{"formula": "Ta2VO6", "sg": "No. 162", "case": "(11-20) facet, 7.7 Å film", "xc": "PBEsol", "max. atomic spin moment m_s [μB]": 1.548}
{"formula": "Sr2ZnPAs", "sg": "No. 36", "case": "(110) facet, 16.3 Å film", "xc": "optB86b-vdW", "calculated minimum vertical band gap [eV]": 0.650}
{"formula": "PtPd2Al", "sg": "No. 69", "xc": "HISS", "density of electronic states g(E) within roughly 0.4 eV on either side of the Fermi level [states/eV per atom]": 0.359}
{"formula": "Ca2MgAu", "sg": "P4/mmm", "case": "(110) surface, 7.6 Å film", "xc": "HSE06", "work function φ [eV]": 2.78}
{"formula": "La2Au", "sg": "No. 62", "case": "(001) facet, 4.7 Å film", "xc": "HSE06", "work function φ [eV]": 2.51}
{"formula": "Si4GeSn3", "sg": "Pmm2", "xc": "r2SCAN", "density of electronic states g(E) within roughly 0.4 eV on either side of the Fermi level [states/eV per atom]": 0.049}
{"formula": "Sr2Zn2Sb2O", "sg": "No. 194", "case": "neutral vacancy on the oxygen sublattice, 42-atom cell, from the pure elements", "xc": "MACE-MPA-0 (machine-learned potential)", "E_form [eV]": 3.90}
{"formula": "TaW2Mo", "sg": "No. 225", "xc": "SOGGA", "remark": "doubtful: it includes the strain energy of another functional's geometry", "formation energy [eV/atom]": -0.07}